Simulation summary

[r2SCAN meta-GGA] zircon-type hafnium(IV) silicate: mean atoms-in-molecules (AIM) charge on Hf = 2.81 e, mean atoms-in-molecules (AIM) charge on Si = 3.32 e, mean atoms-in-molecules (AIM) charge on O = -1.53 e
[r2SCAN meta-GGA] ScNiRuIn (space group F-43m, cubic): mean atoms-in-molecules (AIM) charge on Sc = 1.53 e, mean atoms-in-molecules (AIM) charge on Ni = -0.61 e, mean atoms-in-molecules (AIM) charge on Ru = -1.13 e, mean atoms-in-molecules (AIM) charge on In = 0.21 e
[r2SCAN meta-GGA] LaAg2Ga (space group Amm2, orthorhombic): mean atoms-in-molecules (AIM) charge on La = 1.48 e, mean atoms-in-molecules (AIM) charge on Ag = -0.58 e, mean atoms-in-molecules (AIM) charge on Ga = -0.33 e
[r2SCAN meta-GGA] ThB2C (space group R-3m, rhombohedral): mean atoms-in-molecules (AIM) charge on Th = 1.97 e, mean atoms-in-molecules (AIM) charge on B = 0.27 e, mean atoms-in-molecules (AIM) charge on C = -2.50 e